With r2SCAN, we obtain for the (102) surface of BaCdO2 (Pnma) a surface energy of 0.83 J m-2. With r2SCAN+rVV10, we obtain for Ca2TeSe(10-13) surface (P63/mmc) a surface energy of 0.77 J m-2. Calculations on MgZn2Be3S6(110) surface (Pna21) with r2SCAN yield a surface energy of 0.57 J m-2. Calculations on TiCo6Ge6(11-20) surface (P6/mmm) with r2SCAN (remark: perhaps lowered by a distortion) yield a surface energy of 1.60 J m-2.